With r2SCAN with HSE06 band edges, we obtain for Si on B's site in BaBi2B4O10 (P21/c) (site 4e at 0.22 0.58 0.33) a luminescence band width at 300 K for capture of a hole by the defect with charge 0 of 0.67 eV.